Calculated properties

When Nb₃Si/a-HfSiO₄ is calculated with r2SCAN (remark: a learned potential made the glass), the work function of the separated electrode is 3.705 eV and the work of adhesion W_ad for rigid separation is 1.598 J/m2.

We ran r2SCAN on largely disordered CuHf/a-HfO₂, with 2 interfacial O atoms per nm² (remark: a learned potential made the glass) and found that its work function of the separated electrode is 3.767 eV and its work of adhesion W_ad for rigid separation is 3.682 J/m2.

When W3Mo on amorphous ZrO2 is calculated with r2SCAN (remark: a learned potential made the glass), the work function of the separated electrode is 4.217 eV and the work of adhesion W_ad for rigid separation is 3.148 J/m2.

When crystalline HfN/a-HfSiO₄, with 4.5 interfacial O atoms per nm² is calculated with r2SCAN (remark: a learned potential made the glass), the work function of the separated electrode is 4.722 eV.

When AlCu/a-ZrO₂ is calculated with r2SCAN (remark: a learned potential made the glass), the work function of the separated electrode is 4.220 eV and the work of adhesion W_ad for rigid separation is 1.816 J/m2.

We ran r2SCAN on crystalline MoRu on amorphous HfO2 with 4.5 O/nm² between them (remark: a learned potential made the glass) and found that its work function of the separated electrode is 5.231 eV and its work of adhesion W_ad for rigid separation is 2.347 J/m2.

We ran r2SCAN on largely disordered AgNi/a-ZrO₂, with 7 interfacial O atoms per nm² (remark: a learned potential made the glass) and found that its work function of the separated electrode is 5.542 eV.

We ran r2SCAN on crystalline WC/a-HfO₂ (remark: a learned potential made the glass) and found that its work function of the separated electrode is 4.179 eV and its work of adhesion W_ad for rigid separation is 1.630 J/m2.

We ran r2SCAN on Pd₃Al/a-Al₂O₃ (remark: a learned potential made the glass) and found that its work function of the separated electrode is 4.619 eV and its work of adhesion W_ad for rigid separation is 1.098 J/m2.

We ran r2SCAN on crystalline W₃Sc/a-HfSiO₄, with 4.5 interfacial O atoms per nm² (remark: a learned potential made the glass) and found that its work function of the separated electrode is 3.657 eV and its work of adhesion W_ad for rigid separation is 2.008 J/m2.

We ran r2SCAN on crystalline V₃Hf/a-HfO₂, with 7 interfacial O atoms per nm² (remark: a learned potential made the glass) and found that its work function of the separated electrode is 4.090 eV and its work of adhesion W_ad for rigid separation is 2.848 J/m2.

When crystalline Ti₃Zn/a-ZrO₂ is calculated with r2SCAN (remark: a learned potential made the glass), the work function of the separated electrode is 3.823 eV and the work of adhesion W_ad for rigid separation is 4.761 J/m2.